Simulation summary

- Mg2HgS3 (space group Cmc21): r2SCAN+rVV10 net spin moment 0.00 μB per atom
- Y2GaSn (space group P21/m): PBEsol formation energy from the elements -0.79 eV per atom